We ran hybrid DFT (HSE06) on a missing O atom near the SiO2-on-Si3N4 interface (5.1 Å into the amorphous SiO2 from interface 1, at a site bonded to 2 Si) (remark: one site in one model; a metastable level; includes a wider rearrangement of the stack; this method missed its lab check) and found that its +1/0 trap level above the valence band edge of amorphous Si3N4 is 0.99 eV, its separation between the amorphous Si3N4 conduction-band edge and the +1/0 trap level, EC − Et is 3.46 eV, its +1/0 trap level above the valence band edge of amorphous SiO2 is 3.38 eV and its separation between the amorphous SiO2 conduction-band edge and the +1/0 trap level, EC − Et is 4.09 eV.